1. BaPd2Sn2 (space group C2/m), +2.4% uniaxial strain along [100]: PBEsol volume 24.7 Å³ per atom
2. Ga5P3As2 (space group Cm), at 1 GPa: LDA volume 20.6 Å³ per atom